Formula, Space group, Case, Method, Remark, Net spin on the atom (in its Voronoi cell) [electrons]
monoclinic HfO₂, P2₁/c, "(Nb_Hf–Ca_Hf) defect complex, charge 0, spin 1/2, about C1 symmetry, nucleus: Hf with 7 O at 2.04 to 2.22 Å, 2.21 Å from the atom with the most spin", PBEsol on HSE06 geometries, this charge is never the stable one, -0.009
4H-SiC, P6₃mc, "(S_C–Ga_Si) defect complex, 4H polytype, charge 0, spin 1/2, on the hexagonal site of C and the hexagonal site of Si, about C1 symmetry, nucleus: C with 4 Si at 1.84 to 1.89 Å, 1.84 Å from the atom with the most spin", r2SCAN on HSE06 geometries, may not be the lowest state of this charge; the cell is far too small for this state; sensitive to the k-mesh, 0.015
diamond cubic Si, Fd-3m, "Cl on Si's site, charge 0, spin 1/2, about C1 symmetry, nucleus: Si with 3 Si at 2.31 to 2.32 Å, with the most spin", DD-PBE0 on HSE06 geometries, may be spin-contaminated, 0.410
HfZrO₄, Pc, "(Sr_Hf–La_Zr) defect complex, polar orthorhombic phase, Hf and Zr in alternate (001) planes, charge 0, spin 1/2, about C1 symmetry, nucleus: Hf with 7 O at 2.06 to 2.23 Å, 3.19 Å from the atom with the most spin", r2SCAN on HSE06 geometries, the defect's images may have set the spin's place, -0.006